Calculations on Hf substituting for U (site 1 of 3) in U3O8 in Cmcm (1 in 12) with r²SCAN yield a substitution energy of 1.0 eV.
Calculations on Ga on the Sn site (Ga(Sn)) (site 3 of 3) in AuCuSn2 in P-1, #2 (sublattice concentration 1/12) with r²SCAN yield a substitution energy of 0.0 eV.